Simulation summary

According to r2SCAN, intermetallic Ca4Ir3 (I-43d) (remark: the magnetic order is undecided) has a magnetic moment per atom of 0.14 Bohr magnetons per atom.
At the r2SCAN level, neodymium samarium tantalum oxide (NdSm2Ta3O12) (P2/c) shows an ε∞ of 4.33, a lowest optical phonon frequency at Γ of 59 cm-1 and a highest zone-centre vibrational frequency including the LO shift of 823 cm-1.
According to r2SCAN, monazite lanthanum(III) phosphate has an equilibrium crystal shape (ECS) elongation of 1.87, a degree of flatness of the equilibrium particle shape of 1.07, a surface area fraction of the dominant form on the equilibrium crystal shape of 46 %, a weighted surface energy of the Wulff shape of 0.77 J m-2, a formation energy of a 5-nanometer particle of -3.213 eV atom⁻¹ and a sphericity (Wulff construction) of 0.87.
According to r2SCAN, the (112) facet of Hf3Pt3CuInSn2 (Imm2) has a surface energy of 1.84 J m-2.
At the r2SCAN level, Ta31Sb5Se4 (P4) shows a ΔEf of -0.16 eV atom⁻¹.
At the r2SCAN level, niobium technetium carbide (Nb15TcC16) (I4mm) shows a shear modulus of 172 GPa and a tensile modulus of 430 GPa.
At the HSEsol level, SrSO4 (Cmcm) shows a magnetic moment per atom of 0.00 Bohr magnetons per atom.
According to r²SCAN+D4, Bi20Se3 (R-3m) has a magnetic moment per atom of 0.00 Bohr magnetons per atom.